DFT results

monoclinic TiV4Cr [#11] | r²SCAN | electronic DOS at the Fermi energy: 0.78 per eV per atom
orthorhombic Na2BiAcF8 [#47] | r²SCAN | formation energy: -3.36 eV/atom
NaTl2PuCl6 [P21/c] | r²SCAN+U | Tl 6s orbital occupancy per atom: 1.9 | occupied Tl 6s band centre relative to the VBM: -3.83 eV | Tl 6p orbital occupancy per atom: 0.6 | Pu 6d orbital occupancy per atom: 1.8 | Pu 5f orbital occupancy per atom: 5.2 | occupied Pu 5f band centre relative to the VBM: -0.55 eV
triclinic RuMo2Te4 [#1] | r²SCAN+rVV10 | nearest-neighbour Mo–Mo distance: 2.63 angstrom | distance between the nearest ruthenium and tellurium atoms: 2.64 angstrom | distance between the nearest molybdenum and tellurium atoms: 2.70 angstrom